Calculated properties

[r2SCAN+U] monoclinic NaMn₂CrCl₈ (space group #10): effective mass mn* for electrons 2° away from [101̄] = 0.49 m0, me* along [101] = 3.8 m0, b-axis electron effective mass = 10 m0
[r2SCAN+U] monoclinic NiMnP₂O₇ (space group #5): mean Ni spin magnetic moment including the spin polarization it induces = 2 Bohr magnetons, mean Mn spin magnetic moment including the spin polarization it induces = 5 Bohr magnetons
[DFT-r2SCAN] rhombohedral CaLaCo₄ (space group #160): magnetic moment at the Ca site = -0.18 Bohr magnetons, magnetic moment at the La site = -0.29 Bohr magnetons
[DFT-r2SCAN] orthorhombic CaGa₄S₇ (space group #31): single-crystal elastic constant C44 = 12.4 GPa, single-crystal elastic constant C55 = 14.2 GPa, single-crystal elastic constant C66 = 16.1 GPa
[r2SCAN+U shifted to the HSE06 gap] monoclinic MnPaNpO₆ (space group #15): direct absorption edge (α = 1 μm⁻¹) = 3.04 eV, computed absorption onset energy minus bandgap = 0.15 eV, direct absorption edge (α = 10 μm⁻¹) = 3.90 eV, direct absorption coefficient at 589 nm = 0.00 per μm, ideal solar cell efficiency for a 0.5 μm thick absorber with direct absorption only = 3.6 %
[DFT-r2SCAN] rhombohedral Sr₅In₉ (space group #166): rigidity modulus = 21.4 GPa, E = 53.9 GPa, Poisson ratio = 0.26, mass per unit volume = 5.77 g/cm^3, hydrostatic bulk modulus = 37.8 GPa, universal anisotropy index (5G_V/GR + KV/KR − 6) = 0.48
[DFT-r2SCAN] Y2AgGa3 (space group Fmmm): absorptive part of the interband relative permittivity at 0.5 eV = 58, absorptive part of the interband relative permittivity at 0.75 eV = 22, absorptive part of the interband relative permittivity at 1 eV = 21, absorptive part of the interband relative permittivity at 1.25 eV = 18, absorptive part of the interband relative permittivity at 1.5 eV = 20, absorptive part of the interband relative permittivity at 2 eV = 13
[DFT-r2SCAN] Sr2NiPd3Ga4 (space group P-4m2): unscreened Drude plasma frequency ħω_p = 4.89 eV, smallest principal Drude plasma energy ħω_p = 3.52 eV, lowest bulk plasmon energy = 12.09 eV, plasmonic quality factor −ε1/ε2 at 633 nm = 0.92, solar absorptance of an opaque sample = 29 %, luminous transmittance of a 10 nm thick film = 36 %